First-principles data

trigonal S (sulfur) (P3_221, #154), (0001) in-plane biaxial strain of +1.5%
functional: PBEsol+D3
remark: doubtful
harmonic mean of the directional hole effective masses: 1.469 m0

monoclinic O6Si2Ti (C2, #5)
functional: LDA+U
harmonic mean of the directional hole effective masses: 2.634 m0

Pb4CdSeTe4 (R3m)
functional: revTPSS
harmonic mean of the directional hole effective masses: 0.253 m0

orthorhombic B3NP2 (Imm2, #44), (100) in-plane biaxial strain of +3%
functional: GLLB-SC
harmonic mean of the directional hole effective masses: 0.306 m0

tetragonal PbTiO3 (PTO) (P4mm, #99)
functional: DFT-PBEsol
harmonic mean of the directional hole effective masses: 0.467 m0

orthorhombic Ba3ZrTi2O9 (barium zirconium titanium oxide) (Amm2, #38), (001) in-plane biaxial strain of +2%
functional: DFT-PBEsol
remark: doubtful
harmonic mean of the directional hole effective masses: 1.392 m0

cubic RbPbI3 (Pm-3m), on the lattice of CsPbI3
functional: DFT (r2SCAN)
harmonic mean of the directional hole effective masses: 0.155 m0

trigonal In5AlN6 (indium aluminum nitride) (P31m, #157)
functional: r2SCAN+D3(BJ)-ATM
harmonic mean of the directional hole effective masses: 0.248 m0

tetragonal ordered Ga0.5Al0.5P (P-4m2, #115), (001) in-plane biaxial strain of +1%
functional: DFT-PBE
harmonic mean of the directional hole effective masses: 0.295 m0
elastic strain energy: 1.568 meV per atom
mean in-plane normal stress in the tension-positive convention: 1.263 GPa

monoclinic GeN4Si2 (Cc, #9), (001) in-plane biaxial strain of -1%
functional: DFT-PBE
remark: doubtful
harmonic mean of the directional hole effective masses: 1.348 m0

SnZnO2 (Aem2)
functional: GLLB-SC
remark: doubtful
harmonic mean of the directional hole effective masses: 1.482 m0

trigonal AlBGaN3 (P3m1, #156)
functional: rSCAN
harmonic mean of the directional hole effective masses: 0.654 m0

BaSrZr2O6 (P4/mmm), +1.2% biaxial strain in the (001) plane
functional: DFT-PBEsol
remark: doubtful
harmonic mean of the directional hole effective masses: 1.263 m0

hexagonal Ga2AlN3 (gallium aluminum nitride) (P6_3mc, #186)
functional: DFT (r2SCAN)
harmonic mean of the directional hole effective masses: 0.610 m0

W3MoSe4Te4 (Pmm2)
functional: rev-vdW-DF2
harmonic mean of the directional hole effective masses: 1.081 m0

trigonal Ge2Te5Y2 (P-3m1, #164), -0.5% uniaxial deformation along [1-100]
functional: DFT (LDA)
harmonic mean of the directional hole effective masses: 0.362 m0
elastic strain energy: 0.169 meV per atom
uniaxial tensile stress (negative in compression): -0.360 GPa